At the r2SCAN+rVV10 level, tungsten rhenium oxide (W2ReO9) (P-3m1, trigonal) (remark: doubtful: it includes the strain energy of another functional's geometry) shows a formation energy per atom of -2.09 eV atom⁻¹.
According to DFT-LDA, In4HfZrSi2O14 (Cm, monoclinic) has a formation energy per atom of -2.65 eV atom⁻¹.
At the DFT (PBEsol) level, ZnGaAlSe4 (I-4) shows a formation energy per atom of -0.71 eV atom⁻¹.
According to DFT (PBE), Ni2NH (P-4m2, tetragonal) (remark: doubtful: it includes the strain energy of another functional's geometry) has a formation energy per atom of 0.19 eV atom⁻¹.
According to MACE-MPA-0 (machine-learned potential), ytterbium scandium silicide (YbScSi2) (Amm2, orthorhombic) has a formation energy per atom of -0.63 eV atom⁻¹.
According to PBE+D3, In6N5P (P3m1, trigonal) (remark: doubtful: it includes the strain energy of another functional's geometry) has a formation energy per atom of 0.07 eV atom⁻¹.
According to DFT (PBE), the Ba-Ni-Ga compound BaNi2Ga9 (P6/mmm, hexagonal) has a formation energy per atom of -0.33 eV atom⁻¹.
According to DFT-LDA, vanadium tungsten oxide (VWO5) (I4mm, tetragonal) has a formation energy per atom of -2.41 eV atom⁻¹.